{"compound": "AuCuSn₈", "space_group": "C222, #21", "method": "DFT-PBE", "formation enthalpy [eV atom⁻¹]": 0.02}
{"compound": "Sc2InGa2N5", "space_group": "R-3m", "method": "DFT (LDA)", "formation enthalpy [eV atom⁻¹]": -1.05}
{"compound": "Sn3Si2C3", "space_group": "Pm", "method": "PET-MAD-S 1.6 (machine-learned potential)", "formation enthalpy [eV atom⁻¹]": 0.59}
{"compound": "Sr2NbGaO6", "space_group": "Fm-3m", "method": "DFT-PBE", "formation enthalpy [eV atom⁻¹]": -2.71}
{"compound": "Mn₃InC", "space_group": "Pm-3m, #221", "system": "in the ferromagnetic phase", "method": "DFT-r2SCAN", "remark": "doubtful: it includes the strain energy of another functional's geometry", "formation enthalpy [eV atom⁻¹]": 0.00}
{"compound": "Ge₂SbScO₅", "space_group": "P3m1, #156", "method": "rev-vdW-DF2", "formation enthalpy [eV atom⁻¹]": -1.70}
{"compound": "C14 Laves phase TiFe₂", "space_group": "P6₃/mmc, #194", "method": "SCAN", "remark": "doubtful: it includes the strain energy of another functional's geometry", "formation enthalpy [eV atom⁻¹]": -0.28, "measured": "formation enthalpy -0.302 eV/atom"}
{"compound": "CoAgCu", "space_group": "P3m1", "method": "DFT-PBE", "remark": "doubtful: it includes the strain energy of another functional's geometry", "formation enthalpy [eV atom⁻¹]": 0.30}
{"compound": "AgInS2", "space_group": "R-3m", "method": "DFT-PBE", "formation enthalpy [eV atom⁻¹]": -0.34}
{"compound": "K₂AgVS₄", "space_group": "Fddd, #70", "method": "DFT-PBEsol", "formation enthalpy [eV atom⁻¹]": -0.96}
{"compound": "InAl₂NP₂", "space_group": "I-4m2, #119", "method": "PET-OMat-S (machine-learned potential)", "formation enthalpy [eV atom⁻¹]": -0.48}
{"compound": "ordered RuGe₀.₅Si₀.₅", "space_group": "P4/mmm, #123", "method": "DFT-PBEsol", "formation enthalpy [eV atom⁻¹]": -0.49}
{"compound": "B₂PN", "space_group": "P-4m2, #115", "method": "DFT-PBE", "formation enthalpy [eV atom⁻¹]": -0.29}
{"compound": "MgZn₂", "space_group": "C2/m, #12", "method": "DFT-PBE", "formation enthalpy [eV atom⁻¹]": -0.04, "measured": "MgZn2 (MgZn2 type (C14), P63/mmc): formation enthalpy -32.7 kJ/mol (298 K)"}
{"compound": "LaAl₃O₆", "space_group": "R3, #146", "method": "PBE+D3", "remark": "doubtful: it includes the strain energy of another functional's geometry", "formation enthalpy [eV atom⁻¹]": -3.12}
{"compound": "NiSi (nickel monosilicide)", "space_group": "P6₃/mmc, #194", "method": "DFT-PBEsol", "remark": "doubtful: it includes the strain energy of another functional's geometry", "formation enthalpy [eV atom⁻¹]": -0.47, "measured": "NiSi (Pnma): formation enthalpy -85.9 kJ/mol"}
{"compound": "TiCuW₂", "space_group": "R3m, #160", "method": "DFT-PBE", "remark": "doubtful: it includes the strain energy of another functional's geometry", "formation enthalpy [eV atom⁻¹]": 0.33}
{"compound": "ScB₄As₅", "space_group": "R3m, #160", "method": "DFT-PBEsol", "formation enthalpy [eV atom⁻¹]": -0.03}
{"compound": "Hf₂HgN₂", "space_group": "P4mm, #99", "method": "DFT-PBE", "formation enthalpy [eV atom⁻¹]": -0.79}
{"compound": "ordered AlTe₀.₅Se₀.₅", "space_group": "R3m, #160", "method": "PBE+D3(BJ)", "formation enthalpy [eV atom⁻¹]": -0.44}
{"compound": "Cd₄Fe₆MoO₁₆", "space_group": "C2, #5", "method": "PBE+U", "formation enthalpy [eV atom⁻¹]": -1.62}
{"compound": "ordered Hf₀.₅Ti₀.₅SiO₄", "space_group": "I-4m2, #119", "method": "SevenNet-l3i5 (machine-learned potential)", "formation enthalpy [eV atom⁻¹]": -2.97}
{"compound": "CdCoCr₄O₈", "space_group": "F-43m, #216", "method": "PBE+U", "formation enthalpy [eV atom⁻¹]": -2.12}
{"compound": "ZrHg₃", "space_group": "Pm-3m, #221", "method": "DFT-PBEsol", "formation enthalpy [eV atom⁻¹]": -0.20}